Simulation summary

1. Li2TiWO6 (lithium titanium tungsten oxide) (space group R3), -2.25% uniaxial strain along [0001], other dimensions held: GGA-PBE strain energy per atom 4.149 meV per atom, σ (uniaxial, tension positive) -5.299 GPa
2. Ru-Co-Cu compound RuCoCu2 (space group Fm-3m): GGA-PBE magnetization M 0.8 μ_B/atom
3. W3MoSSe7 (space group P3m1), -1% biaxial strain in the (0001) plane: optB88-vdW directional harmonic mean hole mass ⟨1/m_h*⟩⁻¹ 1.107 m_0
4. ThCr2Si2-type PrCo2Si2 (space group I4/mmm), -1.6% biaxial strain in the (001) plane: CHGNet 0.3.0 (machine-learned potential) V/N 16 Å³ per atom
5. Na2Be3S4 (sodium beryllium sulfide) (space group P-6m2), -1.2% biaxial strain in the (0001) plane: PET-OMat-S (machine-learned potential) V/N 20 Å³ per atom
6. ordered Si0.875Ge0.125 (space group Cm): MACE-MPA-0 (machine-learned potential) V/N 21 Å³ per atom
7. BaH2GeO4 (space group I-42d), at 6 GPa: optB88-vdW V/N 12 Å³ per atom
8. ordered In0.5Al1.5O3 (space group R3): SevenNet-0 (machine-learned potential) elastic constant C44 84.48 GPa, Poisson's ratio (Hill) 0.287, longitudinal acoustic velocity (polycrystalline average) 8.047 km s⁻¹, transverse wave speed c_T in a polycrystalline solid 4.397 km s⁻¹, Debye temperature derived from elastic moduli 684.3 K
9. Co2NiSi2 (space group P-4c2): GGA-PBE highest spin magnetic moment among all atomic sites 0.450 Bohr magnetons
10. LaAlTa2O8 (lanthanum aluminum tantalum oxide) (space group C2), +2% biaxial strain in the (100) plane: GGA-PBE unit-cell parameter a 6.641 Å, unit cell dimension b 12.05 Å, length of lattice vector c 5.077 Å, ρ 6.513 g/cm³, average nearest-neighbor distance ⟨d_NN⟩ 1.942 Å, distance from tantalum to the closest atom in its first coordination shell 1.927 Å
11. ZrI4 (zirconium iodide) (space group P-43m): HSE calculated direct band gap 3.676 eV
12. MgHgZnTe3 (space group Cm): r²SCAN ρ 5.737 g/cm³, average nearest-neighbor distance ⟨d_NN⟩ 2.705 Å, unit-cell parameter a 14.95 Å, unit cell dimension b 4.506 Å, length of lattice vector c 6.395 Å, β (conventional cell) 115.2 deg
13. alpha-Ge3N4, -2.4% biaxial strain in the (0001) plane: GGA-PBEsol V/N 12 Å³ per atom
14. Rh-Co-Ag compound RhCo4Ag (space group P-6): GGA-PBE unit-cell parameter a 4.590 Å, length of lattice vector c 4.187 Å, ρ 9.706 g/cm³, average nearest-neighbor distance ⟨d_NN⟩ 2.544 Å, distance from rhodium to the closest atom in its first coordination shell 2.575 Å, distance from rhodium to the furthest atom in its first coordination sphere 2.650 Å
15. AgS4Cl (space group I41/amd): GGA-PBEsol (remark: doubtful: the cell's symmetry or starting geometry may have kept it from a lower structure) V/N 24 Å³ per atom
16. ordered In0.5Al0.5N (space group P3m1), +2% uniaxial strain along [0001]: LDA lowest zone-centre optic mode frequency (negative when imaginary) 146.3 cm⁻¹
17. HfWTe8 (hafnium tungsten telluride) (space group P422): MACE-MPA-0 (machine-learned potential) lowest zone-centre optic mode frequency (negative when imaginary) 37.80 cm⁻¹
18. AgAlNCl (space group R3m): PBE+D3(BJ) heat of formation 0.2 eV atom⁻¹
19. BiTaSe4 (bismuth tantalum selenide) (space group I41/a): LDA electron effective mass m* 0.61 m_0
20. Hf3GeO8 (space group P-4m2): GGA-PBEsol ρ 9.576 g/cm³, average nearest-neighbor distance ⟨d_NN⟩ 1.998 Å, unit-cell parameter a 3.496 Å, length of lattice vector c 10.44 Å, average distance from the Ge site to its 4 nearest neighbors 1.961 Å
21. CrMnO4 (chromium manganese oxide) (space group Cmmm), +2.4% uniaxial strain along [001]: GGA-PBE distance from oxygen to the furthest atom in its first coordination sphere 1.914 Å, mean lateral strain ε_lat -0.724 %
22. InBSb2 (space group P-4m2), -1.5% uniaxial strain along [001]: GGA-PBE calculated band gap 0.0 eV
23. InS (indium sulfide), sheet: r²SCAN average nearest-neighbor distance ⟨d_NN⟩ 2.529 Å, thickness between the outermost atoms 5.137 Å, unit-cell parameter a 3.885 Å, average distance from the In site to its 4 nearest neighbors 2.597 Å
24. ZnIn2Se4 (zinc indium selenide) (space group Aem2), -2.4% biaxial strain in the (001) plane: GGA-PBEsol (remark: doubtful) directional harmonic mean hole mass ⟨1/m_h*⟩⁻¹ 0.210 m_0